1. Co1 Fe1 Ta4 (I422): MACE-MPA-0 (machine-learned potential) G_VRH 70.15 GPa, VRH Young's modulus 191.8 GPa, elastic stiffness constant C11 350.6 GPa, elastic stiffness constant C12 195.8 GPa, elastic stiffness constant C13 184.0 GPa, elastic stiffness constant C33 341.3 GPa
2. Au1 Ge1 La2 Si1 Zn1 (P3m1), 2 + 2 superlattice: PET-MAD-S 1.6 (machine-learned potential) G_VRH 39.74 GPa, VRH Young's modulus 100.9 GPa, ν_H 0.269, isotropic aggregate V_P 4.071 km s⁻¹, transverse wave speed c_T in a polycrystalline solid 2.287 km s⁻¹, elastic Debye temperature θ_D 265.1 K